We ran dielectric-dependent range-separated hybrid r2SCAN on W on Mo's site beside an adatom of H in free-standing monolayer 2H-MoS2 and found that its most stable charge state for E_F at midgap is 1 e, its upper limit of the stable charge-state range is 1 e and its most negative stable charge state is -1 e.